Calculated properties

According to the study of doping limits (r²SCAN, against HSE06's band edges), InO$_{3}$Sc (No. 148) has an n-type doping limit below the conduction band minimum of 0.34 eV and a p-type doping limit above the VBM of 0.95 eV.